1. La3Ag8Al3 [C2/m]: r²SCAN abs. cross section per particle volume (small sphere in water, 400–700 nm) 24 μm²/μm³, abs. cross section per particle volume (small sphere in water, 700–1350 nm) 5.4 μm²/μm³